DFT results

MFM capacitor at 0 V (ferroelectric: Pca21 Hf0.5Zr0.5O2 (111), both electrodes: Pt (111)), 6 cation planes thick, ordered alloy, fcc Pt strained to fit the film, abrupt single-domain model, polarization counted from cubic fluorite, with 1 O added for each outermost cation at its top interface, polarized away from the top interface, planes counted from the interface that the polarization points away from; r2SCAN+rVV10 (remark: not checked against measurements; an electrode reconstructed); mean cation Bader charge in cation plane 1: 2.66 e; mean cation Bader charge in cation plane 2: 2.67 e; mean cation Bader charge in cation plane 3: 2.68 e; mean cation Bader charge in cation plane 4: 2.67 e; mean cation Bader charge in cation plane 5: 2.67 e; mean cation Bader charge in cation plane 6: 2.58 e
short-circuited TiN(111)/wz-Al0.67Sc0.33N(0001)/TiN(111) heterostructure with each electrode terminated by its Ti plane, 8 cation planes thick, ordered alloy with zigzag chains of the rarer cation, rock-salt TiN strained to fit the film, abrupt single-domain model, with Ru in place of the metal of the electrode's first plane at its top interface, polarized toward the top interface, planes counted from the interface that the polarization points away from; r2SCAN+rVV10 (remark: not checked against measurements; the electrode is strained by up to 5.6%); mean cation Bader charge in cation plane 1: 2.14 e; mean cation Bader charge in cation plane 2: 2.23 e; mean cation Bader charge in cation plane 3: 2.23 e; mean cation Bader charge in cation plane 4: 2.22 e; mean cation Bader charge in cation plane 5: 2.22 e; mean cation Bader charge in cation plane 6: 2.23 e
short-circuited Cu(111)/Hf0.5Zr0.5O2(001)/Cu(111) capacitor with a polar Pca2_1 film, 8 cation planes thick, ordered alloy, fcc Cu strained to fit the film, abrupt single-domain model, polarization counted from cubic fluorite, polarized from bottom to top, with one O moved from the film's outermost layer into the electrode at the bottom interface, one per 79 Å², neutral cell, planes counted from the interface that the polarization points away from; r2SCAN+rVV10 (remark: not checked against measurements; the moved atom left the layer that it was put in); mean cation Bader charge in cation plane 1: 2.59 e; mean cation Bader charge in cation plane 2: 2.67 e; mean cation Bader charge in cation plane 3: 2.67 e; mean cation Bader charge in cation plane 4: 2.68 e; mean cation Bader charge in cation plane 5: 2.68 e; mean cation Bader charge in cation plane 6: 2.68 e
shorted MIM capacitor with a wurtzite Al0.67Sc0.33N(0001) dielectric and Pt(111) electrodes, 8 cation planes thick, ordered alloy with zigzag chains of the rarer cation, fcc Pt strained to fit the film, abrupt single-domain model, with Nb in place of the metal of the electrode's first plane at its top interface, polarized toward the top interface, planes counted from the interface that the polarization points away from; r2SCAN+rVV10 (remark: not checked against measurements; an electrode reconstructed); mean cation Bader charge in cation plane 1: 2.23 e; mean cation Bader charge in cation plane 2: 2.23 e; mean cation Bader charge in cation plane 3: 2.22 e; mean cation Bader charge in cation plane 4: 2.23 e; mean cation Bader charge in cation plane 5: 2.23 e; mean cation Bader charge in cation plane 6: 2.23 e